When TaTi2PdSi4 in Pmmm, orthorhombic (at p = 20 GPa) is calculated with DFT-PBEsol, the maximum first-shell bond length around silicon is 2.736 Å and the dilatation ΔV/V is -9.974 %. When sinoite (disilicon dinitride oxide) (+2% axial strain in the [100] direction) is calculated with DFT-PBE, the maximum first-shell bond length around silicon is 1.745 Å and the mean lateral strain ε_lat is -0.466 %. When GeSi2N4 in Cc, monoclinic (+0.5% axial strain in the [010] direction) is calculated with DFT-PBE, the maximum first-shell bond length around silicon is 1.788 Å and the mean lateral strain ε_lat is -0.124 %. We ran DFT (LDA) on ordered Zr0.5Ti0.5Si2 in Amm2, orthorhombic and found that its maximum first-shell bond length around silicon is 3.064 Å. When SnGeSi in Pmm2 (+0.75% uniaxial strain along [001]) is calculated with DFT-r2SCAN, the maximum first-shell bond length around silicon is 2.590 Å and the mean lateral strain ε_lat is -0.205 %. We ran DFT-PBE on Pt2Ni2GeSi3 in Pm, monoclinic (biaxially strained by +1% in the (010) plane) and found that its maximum first-shell bond length around silicon is 2.723 Å and its strain perpendicular to the (010) plane is -1.210 %. When CoNiSi4 in C2/m, monoclinic (+1.5% axial strain in the [001] direction) is calculated with DFT-PBE, the maximum first-shell bond length around silicon is 2.780 Å and the mean lateral strain ε_lat is -0.441 %. We ran DFT-r2SCAN on CSi9 in Cm, monoclinic (-2.4% axial strain in the [001] direction) and found that its maximum first-shell bond length around silicon is 2.369 Å and its mean lateral strain ε_lat is 0.450 %. When PdNiGeSi in Pmc2_1, orthorhombic (+2.4% axial strain in the [100] direction) is calculated with DFT (LDA), the maximum first-shell bond length around silicon is 2.440 Å and the mean lateral strain ε_lat is -0.910 %. We ran DFT-PBE on ordered Sn0.5Si0.5O2 in C2, monoclinic (-2% axial strain in the [100] direction) and found that its maximum first-shell bond length around silicon is 1.642 Å and its mean lateral strain ε_lat is 0.146 %. When MnP-type NiSi in Pnma (-0.8% biaxial strain in the (001) plane) is calculated with DFT-PBEsol, the maximum first-shell bond length around silicon is 2.641 Å and the strain perpendicular to the (001) plane is 0.838 %. We ran DFT-PBEsol on ordered Ge0.25Si0.75O2 in P2/m, monoclinic (+3% axial strain in the [100] direction) and found that its maximum first-shell bond length around silicon is 1.838 Å and its mean lateral strain ε_lat is -0.845 %. When SnSi5Ge6 in Cm, monoclinic (-0.5% axial strain in the [010] direction) is calculated with DFT-PBEsol, the maximum first-shell bond length around silicon is 2.441 Å and the mean lateral strain ε_lat is 0.105 %. We ran DFT-PBE on ZrTiSi2 in Pmn21 (-0.5% biaxial strain in the (001) plane) and found that its maximum first-shell bond length around silicon is 2.945 Å and its strain perpendicular to the (001) plane is 0.259 %. When ordered Si0.5Ge0.5 in Cm, monoclinic (biaxially strained by -0.8% in the (001) plane) is calculated with DFT-PBE, the maximum first-shell bond length around silicon is 2.450 Å and the strain perpendicular to the (001) plane is 0.311 %. We ran DFT-PBE on CoNi3Si8 in Cmmm, orthorhombic and found that its maximum first-shell bond length around silicon is 2.723 Å.